Task: estimate the MACE-MPA-0+D3(BJ) (machine-learned potential) result for SnCaSrBaO (Pmmm, orthorhombic) (1 + 1 superlattice).
Answer: ΔH$_{f}$ -1.60 eV/atom